Calculations on the gas-phase oxidative addition NbCp(CO)3 + SiH2Cl2 → NbH(SiHCl2)Cp(CO)3 with transition-state theory with Eckart tunneling on PBE0-D3(BJ)//ωB97X-D3(BJ) (remark: the same calculation in ωB97M-V missed its lab check on rates; in ωB97M-V at 300 °C it's limited by collisions, so only an upper bound; overstated, as the saddle lies below the reactants; may be far slower at low pressure) yield a log10(k∞/cm³ molecule⁻¹ s⁻¹) at 100 °C of -9.6, a log10(k∞/cm³ molecule⁻¹ s⁻¹) at 200 °C of -9.5, a log10(k∞/cm³ molecule⁻¹ s⁻¹) at 300 °C of -9.5 and a log10(k∞/cm³ molecule⁻¹ s⁻¹) at 400 °C of -9.5.
With transition-state theory on r2SCAN+rVV10, we obtain for a hydrogen adatom on tungsten (100) (remark: this method missed its lab check on barriers; a lower route may have been missed; the slab's magnetism may be an artefact) a single-path hopping rate in the second most favorable direction at 25 °C of 1200 s⁻¹, a single-path hopping rate in the second most favorable direction at 100 °C of 140000 s⁻¹, a single-path hopping rate in the second most favorable direction at 250 °C of 3.5e+07 s⁻¹ and a single-path hopping rate in the second most favorable direction at 400 °C of 7.6e+08 s⁻¹.
Calculations on an ordered monolayer of the carboxylic acid C19H38O2 (R-COOH → RCOO* + ½ H2, R = octadecyl) on bare WC(0001), ending in W (5.47 molecules per nm², 2 per cell) with rev-vdW-DF2 (remark: this kind of calculation missed its lab check; such changes were mostly too negative; a carboxylate has bent over, and binds through its carbon too) yield a work-function modification Δϕ due to the coating of -1.22 eV.
With r2SCAN+rVV10, we obtain for one Na adatom on free-standing monolayer 1H-MoS2 with two S vacancies, one per face at the closest possible separation, under 4% biaxial tensile strain (remark: not checked against measurements; the highest hop lies on one face, not in the crossing) an activation energy for penetration of the sheet from the site where it lands of 2.77 eV.
With RPBE//rev-vdW-DF2, we obtain for MoF5/CH3-covered tetragonal MoSi2(112) (Si-terminated, 6.5 CH3/nm²) (1.24 nm² cell) (remark: the same calculation in rev-vdW-DF2 missed its lab check on clean surfaces; the surface itself rearranges; the layer rearranges into a higher form than its reference, and a lower one may exist; the layer has a lower arrangement that the search missed; may include a further rebuilding of the surface) an adsorption energy ΔE_ads (exothermic negative) of 1.09 eV and a ΔΔE_ads vs. clean surface (positive = weaker binding) of 2.82 eV.
Calculations on gaseous CoHCl (name: chlorohydridocobalt) with G0W0@ωB97X-D3(BJ)//ωB97X-D3(BJ) (remark: not checked against measurements) yield a binding energy of occupied level 1, counted from the highest, with levels of like energy grouped of 11.2 eV, a binding energy of occupied level 2, counted from the highest, with levels of like energy grouped of 11.4 eV, a binding energy of occupied level 3, counted from the highest, with levels of like energy grouped of 11.4 eV, a binding energy of occupied level 4, counted from the highest, with levels of like energy grouped of 11.4 eV, a binding energy of occupied level 5, counted from the highest, with levels of like energy grouped of 11.4 eV and a binding energy of occupied level 6, counted from the highest, with levels of like energy grouped of 12.5 eV.
With HISS, we obtain for O-site N with added H close to the a-SiO2/a-InGaZnO4 interface (1.3 Å into the amorphous InGaZnO4 from interface 1) (remark: one site in one model; the passivant doesn't stay bonded at the defect; includes a wider rearrangement of the stack; an unsure charge correction; the same calculation in HSE06 missed its lab check) a defect level (+6/0) above EV of a-InGaZnO4 of 2.54 eV.
Calculations on the reaction N-GaEt2* + NH3 + NH3 → N-GaEt(NH2)* + C2H6 + NH3 (co-reactant's ligand exchange; following N-H* + GaEt3 → N-GaEt2* + C2H6; the grafted Ga is bonded to one N and one NH2 of the surface) on β-Si3N4(0001) with 6.0 NH2 and 6.0 NH per nm² (1.50 nm² cell) with r2SCAN+rVV10 (remark: charges from the smooth valence density) yield a Bader charge on the reacting Ga atom in the transition state of 1.48 e and a Bader charge on the reacting C atom in the transition state of -0.34 e.
With PBEsol + harmonic transition-state theory on rescaled r2SCAN geometries and vibrations, we obtain for migration of the F interstitial in hexagonal MoC (space group P-6m2, no. 187) (on the way F takes a site of C and pushes that atom out, in the fastest direction, along [001], under 1 bar each of HF and H2, as if the solution stayed dilute and no compound formed) (remark: not checked against measurements) a log10 permeability in atoms/(m·s) at 100 °C of -85.7, a log10 permeability in atoms/(m·s) at 400 °C of -39.5 and a log10 permeability in atoms/(m·s) at 800 °C of -18.0.
Calculations on a neutral N atom on C's site in H-covered diamond(111) (0.88 nm² cell) with r2SCAN+rVV10 (remark: a carrier lies partly on the slab's underside; includes a rearrangement of the surface; charges from the smooth valence density) yield a Bader charge of the N atom (in the second atomic layer) of -1.10 e and a Bader charge of the N atom (in the third atomic layer) of -1.04 e.
Calculations on gaseous Cr(CO)5(NH3) (name: amminepentacarbonylchromium) with binary-encounter-Bethe (BEB) theory on Hartree-Fock orbitals with an ωB97M-V threshold (remark: not checked against measurements; its ionization threshold is unsure) yield a peak total electron-impact ionisation cross-section of 19.8 Å² and a peak position of the electron-impact ionization cross section of 96 eV.
With HSE06 on r2SCAN geometries, we obtain for a Ga atom (with a share of the trapped electrons; neighbours O at 1.84, 1.87 and 1.88 Å; nearest metal In at 2.60 Å; 2.95 Å from the defect) at an O vacancy holding one H (charge -1; as H on metal; the missing O was bonded to 3 In and 1 Zn; nearest metals In at 2.0 Å, Zn at 2.2 Å, In at 2.3 Å, In at 2.3 Å and Ga at 3.0 Å) in amorphous In-Ga-Zn oxide (In:Ga:Zn = 3:1:1) (remark: such values missed their lab check; a learned potential made the glass; it may ionize in a larger cell; metals trap two of the electrons, and in HSE06 such forms are almost never as stable as charge +1; includes a lasting rearrangement of the glass) a ⁷¹Ga NMR quadrupolar coupling parameter C_Q of -14.4 MHz and an EFG tensor asymmetry of 0.13.
With GGA-PBEsol, we obtain for a random distribution of In on the Al sublattice of cubic NiAl (space group Pm-3m, no. 221) (25.0 per 100 lattice sites, or 50% of the Al sites) a N(EF) of 0.41 states/(eV atom).
With r2SCAN ΔSCF, we obtain for the complex formed by a N-site vacancy and H in an interstitial position (V_N–H_i) in cubic BN (space group F-43m, no. 216) (charge +2, atom: B with 3 N at 1.48 Å, 1.8 Å from the defect) (remark: such values missed their lab check, which had only other elements; the H fills the vacancy) a B 1s BE shift vs. pristine crystal of 1.85 eV, an initial-state term of ΔEB(B 1s) (defective minus perfect crystal) of 2.07 eV and a core-hole screening component of the boron 1s XPS chemical shift vs. the defect-free crystal of -0.22 eV.
Calculations on an excess sulfur atom in a-TiN (in one cell, at the highest saddle of the easiest endless path, with nearby atoms N 1.66, Ti 2.29, Ti 2.35, Ti 2.47, Ti 2.82 Å away, without zero-point energy) with r²SCAN (remark: not checked against measurements; one hop may have a higher saddle; for H in metallic glasses such barriers are mostly above the measured ones; a learned potential made the glass) yield an Ea,perm (per atom, vs. triplet S2 gas) of 2.10 eV.
Calculations on the second intermediate in the F⁻-mediated aqueous cleavage of the Hf-O bond of the HfO2 model cluster Hf(OH)3-OHf(OH)3 (2 further explicit waters, etchant at 1 mol/L, a path on which the metal first binds the new group; at this point: with the bond whole and a new group other than water on the metal) with ωB97M-V/SMD//B3LYP-D4 yield a Hf-O WBO (bond to leaving group) of 0.46, a partial charge on the central Hf from IAO population analysis of 1.73 e, a leaving-oxygen IAO charge of -0.82 e and a Wiberg bond index of the newly formed Hf–F bond of 0.59.
With RPBE, we obtain for Ti solute atom in the Σ9 (114)/[1-10] symmetric tilt GB of face-centred cubic Rh (one solute atom per 1.23 nm²) (remark: only its sign in r2SCAN was checked against measurements; the fracture surfaces are metastable) a Rice-Wang change in work of separation per solute atom, solute at its most stable site on either fracture surface (negative if embrittling) of -0.25 eV.
With HSE06 on r2SCAN geometries, we obtain for an O atom (bonded to 3 In and 1 Ga; 2.60 Å from the defect) at an O vacancy (charge +2; the missing O was bonded to 4 In; nearest metals In at 2.2 Å, In at 2.4 Å, In at 2.5 Å, In at 2.5 Å and In at 3.0 Å) in amorphous multicomponent oxide with In, Ga and Zn cations in a mole ratio of 3:2:1 (remark: such values missed their lab check; a learned potential made the glass) a C_Q (e²qQ/h) of ¹⁷O of 3.64 MHz.
Calculations on the etch step HBr(g) → Br (on 1 Hf) + H (on 1 O), with the surface's Hf-F and Hf-F formed, and O-Hf and Hf-F parted (HBr splitting its H-Br bond, starting over Hf and O) on fluorinated monoclinic HfO2(-111) surface at a F coverage of 18.3 nm⁻² (1.31 nm² cell) with r2SCAN+rVV10 (remark: not checked against measurements; a higher saddle may lie on the way; the saddle covers only a later part of the step; the saddle covers only part of the step; the surface is metastable, as it has a lower form) yield an activation barrier in the reverse direction of 0.05 eV.
Calculations on Re on Pd's site in amorphous Pd80Si20 (mean over sites) with r²SCAN (remark: this method missed its lab check; a learned potential made the glass; some hops differ from the host atom's; only 1 site gave a value; sites were chosen for an easy hop of the host's atom) yield a Q − Q_self for the vacancy hop, with Pd as the self-diffusing atom (barrier difference less binding) of 0.29 eV.
With GGA-PBEsol, we obtain for Sc-doped tetragonal (P42/nmc) ZrO2 with Sc on 12.5% of cation sites and compensating vacancies on 3.12% of O sites (clamped to the polar phase's (111) plane at -2% biaxial strain, in its own lowest orientation, one quasi-random Zr28Sc4O62 cell) (remark: the same calculation in r2SCAN+rVV10 missed its lab check) a mean static relative permittivity at constant strain of 36.2, a static ε^S33 in the film frame, fourfold axis at ~55° to the film normal of 39.2, a smallest principal static relative permittivity, strain-clamped of 22.1, an intermediate principal static dielectric constant at constant strain of 42.7 and a maximum principal value of the clamped static dielectric tensor (constant strain) of 43.9.
With r²SCAN, we obtain for non-polar orthorhombic (Pbcn) HfO2 with N on 3.12% of the anion sites and compensating vacancies on 1.56% of the O sites (clamped to the polar phase's (111) plane at +2% biaxial strain, in its own lowest orientation, Hf32O61N2 cell) (remark: not checked against measurements) an energy referenced to the polar Pca21 film of 29.4 meV per formula unit.
With rev-vdW-DF2, we obtain for the band of the torsion of CH3 bonded to three Mo (one mode per cell) at the reacting site after the step NMe2* → NMe* + CH3* (earlier: NMe2 is adsorbed alone) on bare Mo(110) (1.1 nm² cell) (remark: not checked against measurements; the product may have lower forms) an absolute IR intensity A per cell (E-field perpendicular to the surface) of 0.0 km/mol.
With r2SCAN on r2SCAN+rVV10 geometries, we obtain for a surface Ta atom (bonded to 5 N and H, and to C of the adsorbate; 0.7 Å below the adsorbate-free surface's top heavy atom) beside intact adsorbed Pt(MeCp)Me3 on clean c-TaN(100) with a distorted structure (coverage 0.65 per nm²) (remark: the thin slab distorts; the surface is metastable, as it has a lower form; partly dissociated, with a bond stretched by over 18%) a ground-state Bader charge of Ta of 1.89 e and a final-state partial charge on Ta from Bader analysis, including the charge of the core hole of 1.39 e.